Simulation summary

formula	symmetry	system	method	result
Ti3Cu4In	P4/mmm, no. 123	neutral vacancy on the In sublattice, 32-atom supercell	PBEsol+DMFT	largest paramagnetic-state d-shell local moment at long times 0.712 μ_B; largest unscreened (instantaneous) d-shell local moment 1.758 μ_B
Pb3Sn2HgTe6	Pm	Al substituting for Pb (site 2 of 3), 1 in 6	MACE-MPA-0 (machine-learned potential)	substitution energy 0.29 eV